Calculated properties

At the HSE06-D3//r²SCAN+rVV10 level, AlMe2Cl adsorbed on bare zinc-blende ZnS(110) (coverage 0.82 per nm², intact) (remark: the same calculation in r2SCAN+rVV10 missed its lab check; counts from the monomer, though the vapour can be largely dimers) shows a binding energy to the surface (negative if bound) of -1.76 eV.

At the r²SCAN on r²SCAN+rVV10 geometries level, N impurity replacing O at the 180° DW on (010) in the polar o-phase (Pca2_1) of HfO2 (with the tetragonal pattern kept and the polar layers in register, at -1% biaxial strain across the polar axis, charge -1, defect at (0.25, 0.75, 0.25) of the non-polar parent's cell, 3-fold O site, one defect per 53 Å² of wall, wall moving with oxygen staying in its cation tetrahedron) (remark: not checked against measurements) shows a pristine-wall migration barrier for the same area of wall of 0.235 eV.

According to rev-vdW-DF2, a layer of CH2CHCH2 adsorbed on the nickel/silicon-terminated (010) face of NiSi (indexed with b < a < c) (1.16 nm² of surface per periodic cell) (remark: the surface itself rearranges) has a work function at a coverage of 1.7 per nm² of 4.31 eV and an average Bader charge per adsorbate at a coverage of 1.7 nm⁻² of -1.62 e.

At the r²SCAN ΔSCF level, an O atom (neighbours Ga at 1.79 Å (which has 4 O), Ga at 1.82 Å (4 O); 3.7 Å from the defect) at an O vacancy (charge +2; the missing O was bonded to 4 Ga; nearest metals Ga at 2.2 Å, Ga at 2.2 Å, Ga at 2.5 Å, Ga at 2.7 Å and Ga at 3.5 Å) in amorphous In-Ga-O with In:Ga = 1:5 (remark: not checked against measurements; a learned potential made the glass; without the cell's charged background, about 0.2 eV higher per unit of positive charge) shows an EB(O 1s) − ⟨EB(O 1s, defect-free film)⟩ of -0.88 eV.

According to rev-vdW-DF2, cyclo[CH(SiI)CHCHCHCH]* → cyclo[CH(Si)CHCHCHCH]* + I* on Ni-terminated δ-Ni2Si(100) (axes b < a < c) (remark: this method missed its lab check) has an energy barrier for the surface reaction from the adsorbed initial state of 0.14 eV.

According to r²SCAN + Boltzmann transport with a constant mean free path, the lead tantalum selenide PbTaSe2 (P-6m2, No. 187) (geometry optimized at the r²SCAN level) (remark: this method missed its lab check; the lattice has imaginary phonons at 295 K in one or more functionals; a component's sign depends on the scattering that is assumed; so anisotropic that a polycrystal's value can lie far from the mean) has an ordinary Hall effect (OHE) coefficient in a weak a-axis magnetic field at 295 K (negative for electrons) of 5.11 ×10⁻¹⁰ m³/C, a normal Hall coefficient at 295 K in a weak magnetic field parallel to c (negative for n-type conduction) of 3.56 ×10⁻¹⁰ m³/C and an orientationally averaged weak-field ordinary Hall coefficient at 295 K of 4.59 ×10⁻¹⁰ m³/C.

At the transition-state theory on RPBE with r²SCAN+rVV10's prefactor level, a lone Mo adatom on 1.5% biaxially compressed Cu(111) (remark: not checked against measurements; only a scale, as the barrier is under 3 kT) shows an adatom hop rate per path along the easy diffusion direction at 25 °C of 6.1e+11 s⁻¹, an adatom hop rate per path along the easy diffusion direction at 100 °C of 6.9e+11 s⁻¹, an adatom hop rate per path along the easy diffusion direction at 250 °C of 8.1e+11 s⁻¹ and an adatom hop rate per path along the easy diffusion direction at 400 °C of 8.8e+11 s⁻¹.

At the r²SCAN on r²SCAN+rVV10 geometries level, an O atom (in MoO2; bonded to Mo, and to 2 Al of the surface; one of 2 alike) of the adsorbed product of the step MoO2Cl* → MoO2* + Cl* (earlier: MoO2Cl2 dissociates at its bond to Cl) on bare Al(111) (coverage 0.91 per nm²) (remark: the product may have lower forms) shows a ground-state QTAIM charge of O of -1.60 e, a final-state Bader charge of O, including the core-hole charge of -0.98 e and a number of electrons gained by the adsorbate on core-hole formation from Bader analysis, which overestimates the charge transfer of 0.69.

According to r²SCAN+rVV10, indium- and vanadium-doped TiO2 anatase (1 In and 1 V in place of titanium in 8 formula units) (lowest arrangement found, stress-free, space group Cmm2) (remark: not checked against measurements) has a calculated band gap of 2.2 eV.

At the ωB97M-V/SMD//B3LYP-D4 level, the aqueous cleavage of the Si-O bond of Si(OPO(OH)2)(OSiH3)2-OSiH3 (a cluster model of SiO2) by HF2⁻ (microsolvated by 3 extra waters, 1 mol/L etchant, associative route) (remark: this method missed its lab check; the change with temperature is unreliable) shows an overall free-energy barrier ΔG‡ (80 °C, largest climb from the reactants or any earlier minimum) of 28.7 kJ mol⁻¹ and a log₁₀(k_TST/s⁻¹) per bond (80 °C, [etchant] = 1 M) of 8.6.

At the r²SCAN+rVV10 level, α-PbO2-type TiO2 with 1 Sr for Ti and 1 O vacancy in 8 formula units (lowest arrangement found, stress-free, space group P1) (remark: not checked against measurements; the α-PbO2-type cell is probably only metastable; the α-PbO2-type cell is partly reconstructed; the α-PbO2-type cell's phonons weren't tested) shows a smallest lattice constant of 4.587 Å, an intermediate unit-cell length of 5.014 Å, a lattice constant along the longest crystallographic axis of 5.478 Å, a V/Z of 31.49 Å3 and a maximum displacement from an ideal lattice site of 0.68 Å.

According to HSE06 on r²SCAN+rVV10 geometries, a double Sc-for-Ga substitution, as a pair, at the (21-30)-plane 180° domain wall in wurtzite GaN (IDB* wall with one kink per 2.5 unit cells, moving by kink propagation, q = 0, defect sites (0.333, 0.667, 0) and (-0.667, -0.333, 0) in the non-polar parent cell, wall area per defect 87 Å²) (remark: not checked against measurements) has a defect binding energy at the domain wall, where positive values favour binding of 0.105 eV and an abs(ΔE) between the two domains of 0.000 eV.

According to r²SCAN+rVV10, Ru(acac)3 adsorbed on β-Si3N4(0001) with 6.0 NH2 and 6.0 NH per nm² (associative (non-dissociative) adsorption at 0.67 nm⁻²) has a net Bader charge of the adsorbate of -0.02 e, a vacuum level shift upon adsorption of -0.12 eV and a size of the Hirshfeld-partitioned spin moment on the adsorbed species of 0.99 μ_B.

According to ωB97X-D3(BJ), gaseous InMe2(NMe3)⁻ (singlet, anion of: dimethyl(trimethylamine)indium) has an In Hirshfeld charge of -0.16 e, a Hirshfeld charge per methyl ligand of -0.42 e and a Hirshfeld charge on the trimethylamine ligand of 0.00 e.

At the rev-vdW-DF2 level, BN(C(CH3)(NCH3))(CH3) on a (111)-oriented Ni surface (remark: this method missed its lab check) shows a reaction energy of formation from gaseous BH3, NH3, CH4 and H2 of 1.29 eV.

According to r²SCAN+rVV10, initially clean amorphous InGaZnO4 after adsorption of 6.0 HF/nm² (simulation cell with a 1.16 nm² cross-section parallel to the surface) (remark: a rebuilt layer, which a real surface needn't reach; from a provisional projection; one patch of a glass that a learned potential made) has a mean ICOHP of the intact back bonds to Ga, In, Zn before the modification (surface O bonded to 1 H of the added atoms) of -5.50 eV and a mean ICOHP of the intact back bonds to Ga, In, Zn after the modification (surface O bonded to 1 H of the added atoms) of -4.22 eV.

According to scalar-relativistic r²SCAN, a single gas-phase pair of neutral Ne and K atoms (lowest-lying electronic state obtained) has a HOMO eigenvalue at an interatomic distance of 2.6 Å of -2.47 eV, a HOMO eigenvalue at an interatomic distance of 2.8 Å of -2.49 eV and a HOMO eigenvalue at an interatomic distance of 3 Å of -2.51 eV.

According to r²SCAN+rVV10, a free-standing (101) slab of nonpolar orthorhombic (Pbcn) HfO2 with 8 cation layers (hkl relative to a 4.9 Å × 5.7 Å × 5.2 Å cell, unpassivated) (remark: not checked against measurements) has a mean bond length in cation plane 1 from each surface, averaged over both sides of 2.080 Å, a mean bond length in cation plane 2 from each surface, averaged over both sides of 2.097 Å, a mean bond length in cation plane 3 from each surface, averaged over both sides of 2.072 Å and a mean bond length in cation plane 4 from each surface, averaged over both sides of 2.079 Å.

At the rev-vdW-DF2//r²SCAN+rVV10 level, the reaction O-[C5H13O2Si]* + Mo(NtBu)2(NMe2)2 → O-Mo(NtBu)2(NMe2)* + [C5H13O2Si]NMe2 (Mo(NtBu)2(NMe2)2 = bis(tert-butylimido)bis(dimethylamido)molybdenum) at a full inhibitor layer of trimethoxy(propyl)silane (bound by Si(nPr)(OMe)3 + H* → SiC5H13O2* + CH4O; 2.8 per nm²), less one molecule per cell, on amorphous SiO2 with 4.1 OH/nm² (cell footprint 1.45 nm²) (remark: not checked against measurements; one patch of a glass that a learned potential made; the separated products may be too high; the slab has a lower form) shows a reaction energy from the separated reactants to the separated products of 0.71 eV.

According to a mean-field microkinetic model on r²SCAN+rVV10//rev-vdW-DF2 (worse than guessing on published processes), thermal ALD of Mo on Mo(110) using CpMo(CO)3H followed by O2 and then H2 (doses: 10 Pa for 2 s then 100 Pa for 10 s then 100 Pa for 10 s, with 5 s purges) (remark: this model missed its lab check; the model has no sink for the precursor's carbon, so any that stays limits growth; saturation is unsure, as dense layers rebuild the surface) has a lower limit of the ALD temperature window (scanned from 50 to 400 °C) of 400 °C.

According to r²SCAN+rVV10//PBE0-D3(BJ), the gas-phase reaction Si(CH3)3(OC(CF3)(CHC(CF3)(O))) → Si(CH3)3(OH) + CF3CCC(CF3)O (remark: the same calculation in ωB97M-V missed its lab check on main-group barriers) has an activation enthalpy of an individual reaction step at 298 K of 302.2 kJ mol⁻¹.

At the ωB97M-V/SMD//B3LYP-D4 level, the aqueous cleavage of the Si-O bond of Si(CH2NH2)(OH)2-OSiH3 (a cluster model of a low-k film or a silane's monolayer) by HF with H3O⁺ (associative reaction path, 1 M etchant as a preformed complex, 3 added explicit waters) (remark: this method missed its lab check) shows a gas-phase electronic component of the free-energy barrier at 25 °C of 19.5 kJ mol⁻¹, a continuum solvation contribution to the Gibbs energy of activation at 25 °C of 0.0 kJ mol⁻¹, a ZPE contribution to ΔG‡ at 25 °C of 1.1 kJ mol⁻¹, a thermal enthalpy component of the free energy barrier at 25 °C of -0.8 kJ mol⁻¹ and an activation entropy term −TΔS‡ at 25 °C of 2.4 kJ mol⁻¹.

At the B2GP-PLYP-D3(BJ)//ωB97X-D3(BJ) level, gaseous MoSCl4 (name: tetrachlorosulfidomolybdenum) (remark: not checked against measurements; spin-contaminated) shows an IP_vert of 10.71 eV.

At the scalar-relativistic r²SCAN level, a single gas-phase pair of neutral Cl and Tl atoms (lowest-lying electronic state obtained) shows a HOMO eigenvalue at an interatomic distance of 1.3 Å of -4.12 eV, a HOMO eigenvalue at an interatomic distance of 1.4 Å of -4.27 eV, a HOMO eigenvalue at an interatomic distance of 1.5 Å of -4.48 eV, a HOMO eigenvalue at an interatomic distance of 1.6 Å of -4.73 eV, a HOMO eigenvalue at an interatomic distance of 1.8 Å of -5.34 eV and a HOMO eigenvalue at an interatomic distance of 2 Å of -5.96 eV.